| crystal | symmetry | system | functional | result |
|---|---|---|---|---|
| Ni2Ge | P63/mmc | at 1.5 GPa | PBEsol | cell volume per atom 11.3 Å³ per atom |
| NiMg3O4 | Pm-3m, no. 221 | - | r2SCAN | largest atomic spin magnetic moment 1.529 Bohr magnetons |
| ordered In0.75Ga0.25P | P-43m, no. 215 | - | PBEsol | unit cell dimension a 5.767 Å; density ρ 4.659 g/cm^3; mean distance to the closest neighbouring atom 2.443 Å; minimum distance from Ga to its nearest neighbors 2.387 Å; distance from Ga to its farthest first-shell neighbor 2.387 Å |
| SnPbGe2 | R3m | - | PBEsol | D(E) averaged from about 0.2 eV below to about 0.2 eV above EF 0.109 states/eV per atom |
| CdCaAsI | Pmm2, no. 25 | - | TASK | electron effective mass m* 0.27 m₀ |
| BiNi2PO6 | Cmcm, no. 63 | - | r2SCAN | total magnetic moment per atom 0.00 Bohr magnetons per atom |
| tetra-auricupride (CuAu) | - | under biaxial strain of -0.5% in the (001) plane | PBE+SOC | D(E) averaged from about 0.2 eV below to about 0.2 eV above EF 0.282 states/eV per atom |
| TaScSr2O6 | C2/m, no. 12 | - | SCAN | electron effective mass m* 0.70 m₀ |